r²SCAN gives GdAl2Si2 (space group P-3m1, #164) an elastic shear modulus of 44 GPa and a Young modulus of 113 GPa.
r²SCAN predicts that HfCu2 (space group P6/mmm) has an elastic shear modulus of 55 GPa and a Young modulus of 146 GPa.
GGA-PBEsol predicts that Sr3Au4Al4 (space group I-43m, #217) has an elastic shear modulus of 18 GPa and a Young modulus of 49 GPa.
r²SCAN+U predicts that Y5V2O12 (space group P-1, #2) has an elastic shear modulus of 78 GPa and a Young modulus of 200 GPa.
r²SCAN+rVV10 gives BaPb3Te4 (space group R-3m, #166) an elastic shear modulus of 24 GPa and a Young modulus of 59 GPa.
r²SCAN predicts that CrPd8 (space group I4/mmm, #139) has an elastic shear modulus of 46 GPa and a Young modulus of 127 GPa.
r²SCAN predicts that Zr5In2C3 (space group R-3m, #166) has an elastic shear modulus of 98 GPa and a Young modulus of 237 GPa.
r²SCAN gives Nb4VGe3 (space group I4/mcm, #140) an elastic shear modulus of 107 GPa and a Young modulus of 270 GPa.
r²SCAN predicts that clinopyroxene MgGeO3 (space group C2/c) has an elastic shear modulus of 74 GPa and a Young modulus of 186 GPa.
r²SCAN gives Ta6Nb3Mo (space group P21/m) an elastic shear modulus of 57 GPa and a Young modulus of 157 GPa.
r²SCAN gives ordered Hf2.5Zr2.5Ga3 (space group Amm2, #38) an elastic shear modulus of 76 GPa and a Young modulus of 188 GPa.
r²SCAN+rVV10 gives GdNi2Ga (space group Pmma, #51) an elastic shear modulus of 51 GPa and a Young modulus of 132 GPa.
r²SCAN predicts that ordered ScTe0.5S0.5 (space group R3m, #160) has an elastic shear modulus of 55 GPa and a Young modulus of 137 GPa.
r²SCAN predicts that CsCl-type ScRu has an elastic shear modulus of 57 GPa and a Young modulus of 153 GPa. Measurements on it find a Young's modulus of 155 GPa (B2).
r²SCAN gives HfTaN (space group P4/nmm, #129) an elastic shear modulus of 124 GPa and a Young modulus of 317 GPa.
r²SCAN predicts that PbAu2F8 (space group I422) has an elastic shear modulus of 11 GPa and a Young modulus of 30 GPa.
r²SCAN predicts that SbB3O6 (space group C2, #5) has an elastic shear modulus of 40.1 GPa and a Young modulus of 98.2 GPa.
r²SCAN gives Lu6Ge4O17 (space group P2/c, #13) an elastic shear modulus of 51 GPa and a Young modulus of 134 GPa.
r²SCAN gives Ag18CuN6Se5O18 (space group P3, #143) an elastic shear modulus of 12 GPa and a Young modulus of 34 GPa.
r²SCAN gives PrNiSn2 (space group Cmcm, #63) an elastic shear modulus of 36 GPa and a Young modulus of 96 GPa.
r²SCAN gives Cu7Zn4Ge (space group P1, #1) an elastic shear modulus of 43 GPa and a Young modulus of 117 GPa.
r²SCAN gives WB26N27 (space group Cm, #8) an elastic shear modulus of 84 GPa and a Young modulus of 205 GPa.
r²SCAN gives Ta11V4 (space group P4_2/mnm, #136) an elastic shear modulus of 69 GPa and a Young modulus of 185 GPa.
r²SCAN+rVV10 predicts that Cu2HgSiTe3S (space group Cm, #8) has an elastic shear modulus of 24 GPa and a Young modulus of 64 GPa.